Calculated properties

Si₂₇C₁₈O₄₅H₅₄ supercell representing low-k OSG (SiCOH) with 2 terminal methyls per 3 Si, reaction Si-CH3 + HCl → Si-Cl + CH4 of one molecule with one Si-CH3 bond, at one 1.84 Å Si–C linkage selected for a low-energy saddle point, target Si bonded to 3 O and 1 C, leaving C to 3 H and 1 Si, with Si–C–X angles of 109°, 112° and 112° / transition-state theory on r2SCAN+rVV10 (remark: not checked against measurements; the glass is a bond-switching model; no tunnelling or back reaction) / log₁₀ A (pre-exponential factor A in s⁻¹, with zero-point correction, 25 °C): 12.3 / log10 rate coefficient (s⁻¹, molecule already at the bond, 400 °C): 0.3 / log10 per-bond rate (s⁻¹, equilibrated with 1 bar of gas, 400 °C): -4.4 / log₁₀ A (pre-exponential factor A in s⁻¹, with zero-point correction, 400 °C): 12.5 / log10 rate coefficient (s⁻¹, molecule already at the bond, 900 °C): 5.5 / log10 per-bond rate (s⁻¹, equilibrated with 1 bar of gas, 900 °C): 0.0